* tetragonal Ru2Ta3O10 [#136], neutral oxygen vacancy, oxygen-rich environment: r2SCAN meta-GGA defect formation energy 4.5 eV
* CdBe4Te5 [C2], interstitial H: r2SCAN+rVV10, against HSE06's band edges defect's deepest level, from the nearer band edge 0.75 eV, defect's donor level, below the conduction-band bottom 1.91 eV, defect's acceptor level, above the valence-band top 0.75 eV, formation energy of interstitial H⁺ at the valence-band top 1.34 eV